- orthorhombic Mg2LaPd(010) surface in No. 63, film 10.4 angstroms in thickness: DFT (PBEsol) γ_surf 1.0 J m-2
- tetragonal Sc2Rh5GaB2 in No. 127, C(B), 1 out of 8: DFT (PBEsol) D(E) averaged from about 0.4 eV below to about 0.4 eV above EF 0.285 states/eV per atom
- monoclinic Sc3In2Te6 in No. 12, Cd(In), 1 out of 6: hybrid DFT (HSE06) (remark: doubtful: it includes the strain energy of another functional's geometry) substitution energy E_sub 0.0 eV
- Ta3B2 in P4/mbm, Cu substituting for Ta (12-fold site), 8.33% Cu: DFT (r2SCAN) lattice parameter a 6.132 Å, unit-cell parameter c 3.275 Å, mean distance between the dopant and its 12 nearest neighbours 2.693 Å, relative change in mean atomic volume -1.991 %
- tetragonal Ni2HfGe2 in No. 139: DFT (PBEsol) (remark: without LO-TO splitting) ω_max(Γ) 313 cm-1
- inverse Heusler Fe2CoSi in F-43m, (110) surface, 5.9 Å film: DFT (r2SCAN) work function Φ 4.8 eV
- monoclinic InGa2Al2Sb5(010) surface in No. 8, film 4.4 angstroms in thickness: optPBE-vdW ionization potential 5.1 eV
- tetragonal Ba3Pd4Au4 in No. 121, neutral Au(Pd), supercell of 33 atoms: DFT (r2SCAN) (remark: doubtful: the average over energy may be far from the value at the Fermi level itself, and can even change the other way) D(E) averaged from about 0.4 eV below to about 0.4 eV above EF 0.218 states/eV per atom
- Sc4Rh3Cu in P4/mmm, neutral Cu-on-Sc antisite (14-fold site), 32-atom cell, from the pure elements: r2SCAN+SOC (remark: doubtful: it includes the strain energy of another functional's geometry) ΔEf 1.7 eV
- ZrTaC, film, in (110) orientation,, film thickness ~9 Å, plane indexed on the ordered lattice, B replacing the outermost C atoms: DFT (PBEsol) D(E) averaged from about 0.2 eV below to about 0.2 eV above EF 0.663 states/eV per atom
- trigonal ZrTaCSn(10-10) surface in No. 164, film 11.4 angstroms in thickness: DFT (r2SCAN) work function Φ 3.7 eV
- Ru2NiCu in P4/mmm, (110) surface, 5.4 Å film: SevenNet-l3i5 (machine-learned potential) γ_surf 2.2 J m-2
- orthorhombic barium cobaltite (BaCoO3) in No. 63, (100) surface plane, film 8.5 angstroms in thickness: DFT (r2SCAN) work function Φ 4.8 eV
- Ru5Ni3 in P3m1: SevenNet-l3i5 (machine-learned potential) (remark: without LO-TO splitting) ω_max(Γ) 278 cm-1
- tetragonal Hf2TaNi(110) surface in No. 123, film 13.2 angstroms in thickness: DFT-LDA work function Φ 3.7 eV
- trigonal BaCaCu2Si2 in No. 164, Al(Si), 1 out of 8: DFT (PBEsol) (remark: doubtful) D(E) averaged from about 0.4 eV below to about 0.4 eV above EF 0.605 states/eV per atom
- cubic MgZrPdAg(110) surface in No. 216, film 4.6 angstroms in thickness: DFT (r2SCAN) work function Φ 4.0 eV
- cubic Ca4Ir in No. 221, neutral Va(Ca) (12-fold site), supercell of 40 atoms: hybrid DFT (HSE06) D(E) averaged from about 0.4 eV below to about 0.4 eV above EF 0.496 states/eV per atom
- Mg3BN3 in P63/mmc, Fe substituting for Mg (4-fold site), 1 in 18: DFT (PBEsol) total magnetic moment per cell 4.062 μ_B, maximum local spin moment 3.256 μ_B
- monoclinic Ca5ZnO6 in No. 12, Na(Ca) (site 3 of 3), 1 out of 20: DFT (r2SCAN) lattice parameter a 5.761 Å, cell parameter along the b axis 10.05 Å, unit-cell parameter c 5.731 Å, mean distance between the dopant and its 6 nearest neighbours 2.419 Å, relative change in mean atomic volume -0.017 %
- monoclinic ZnCd5Se3Te2S in No. 6: hybrid DFT (HSE06) (remark: doubtful: it includes the strain energy of another functional's geometry) enthalpy of mixing ΔH_mix from the Pm end members ZnCd5Se3Te3 and ZnCd5Se3S3 4.959 meV/atom
- rhombohedral Ba2AuSi in No. 160: hybrid DFT (HSE06) D(E) averaged from about 0.4 eV below to about 0.4 eV above EF 0.521 states/eV per atom
- orthorhombic InGaAl2P4 in No. 17: DFT (r2SCAN) lattice parameter a 5.594 Å, cell parameter along the b axis 11.11 Å, unit-cell parameter c 5.580 Å
- monoclinic RbVOBr4 in No. 5, neutral H(i), supercell of 28 atoms: HSE06+D3(BJ) calculated widest band gap in the vicinity of the Fermi level 1.731 eV, calculated electronic gap between occupied and empty levels 1.731 eV, total magnetic moment per cell 1 μ_B
- orthorhombic ZrTiSi2(100) surface in No. 31, film 7.4 angstroms in thickness: DFT (r2SCAN) D(E) averaged from about 0.2 eV below to about 0.2 eV above EF 0.544 states/eV per atom
- cubic TiCrIrZn(110) surface in No. 216, film 6.4 angstroms in thickness: DFT-LDA net spin moment 0.6 μB/atom
- monoclinic Ga7P4AsSb2 in No. 8, neutral Va(Ga) (site 3 of 7), supercell of 28 atoms: hybrid DFT (HSE06) calculated electronic gap between occupied and empty levels 0.000 eV
- Nb4Mo in I4/m, (100) surface, 10.9 Å film: DFT (PBEsol) work function Φ 4.0 eV
- tetragonal V5Rh4Pd in No. 123, Ti(V) (site 1 of 3), Ti doping level: 20%: DFT-LDA D(E) averaged from about 0.4 eV below to about 0.4 eV above EF 1.134 states/eV per atom
- rhombohedral Sc2In3N5 in No. 160, neutral Va(Sc) (site 2 of 2), supercell of 30 atoms: PBEsol+SOC total magnetic moment per cell 2.998 μ_B, maximum local spin moment 0.521 μ_B, magnitude of the largest atomic orbital magnetic moment 0.003 μ_B
- triclinic SnPtTe4 in No. 2: rev-vdW-DF2 lattice parameter a 4.100 Å, cell parameter along the b axis 6.420 Å, unit-cell parameter c 7.076 Å, density 7.897 g/cc, avg. NN distance rNN 2.762 Å, mean interatomic distance between tellurium and its 3 nearest neighbouring atoms 2.849 Å
- trigonal Na2CdSTe(11-20) surface in No. 156, film 4.6 angstroms in thickness: hybrid DFT (HSE06) γ_surf 0.3 J m-2